adsorbed P atom on the Ru(10-11) surface, lowest-energy site at a coverage of 1.5 P/nm² by rev-vdW-DF2 (remark: this method missed its lab check on pure metals) => energy change on dissociating gaseous PH3 into one P adatom and 3/2 H2(g) (negative if energy is released) -3.01 eV
one H2 molecule on free-standing monolayer 1H-MoSe2 with one Se vacancy in the upper face by HSE06-D3(BJ) on r2SCAN+rVV10 geometries (remark: r2SCAN+rVV10 missed its lab check on the few such cases measured; the molecule can also react with the sheet) => upper-side physisorption energy E_ads, negative for binding -0.119 eV
one Ne atom on free-standing graphene with a single C vacancy by HSE06-D3(BJ) on r2SCAN+rVV10 geometries (remark: r2SCAN+rVV10 missed its lab check on the few such cases measured) => energy of physisorption (negative if energetically favourable) -0.030 eV
atomic O on the Si-terminated C49-TiSi2(021) surface, axes a < c < b, 1.2 O atoms/nm², most stable site by r2SCAN+rVV10 on rescaled rev-vdW-DF2 geometries (remark: the same calculation in rev-vdW-DF2 missed its lab check on pure metals; the real surface would probably be partly covered by its own adatoms) => E_ads(O) vs. H2O(g) − H2(g) (exothermic if < 0) -1.33 eV
atomic Cl on ferromagnetic Ni(111) facets, lowest-energy site at a coverage of 2.1 Cl/nm² by RPBE on rescaled rev-vdW-DF2 geometries (remark: the same calculation in rev-vdW-DF2 missed its lab check on pure metals) => adsorption energy of Cl from gaseous HCl with release of ½ H2(g), negative for exothermic adsorption -0.91 eV
clean AlN(000-1)-2×2 with Al adatoms, reaction InCH3(g) → InCH3* (adsorption of a growth species), 1.00 nm² cell by rev-vdW-DF2//r2SCAN+rVV10 (remark: not checked against measurements; the molecule splits as it adsorbs) => adsorption energy E_ads (negative if bound) -3.57 eV
one Cl2 molecule on free-standing monolayer h-BN with a triangular 16-atom hole (ten B and six N) whose 12 rim atoms are replaced by O, the relaxed defect's two sides differ, and one is called the upper by r2SCAN+rVV10 (remark: r2SCAN+rVV10 missed its lab check on the few such cases measured) => adsorption energy (in its physisorption well on the way in from above, negative if bound) -0.257 eV
adsorbed Cl atom on the Ti(0001) surface, lowest-energy site at a coverage of 1.9 Cl/nm² by BEEF-vdW on rescaled rev-vdW-DF2 geometries (remark: the same calculation in rev-vdW-DF2 missed its lab check on pure metals; magnetic, but relaxed without spin) => adsorption energy of Cl from gaseous HCl with release of ½ H2(g), negative for exothermic adsorption -2.72 eV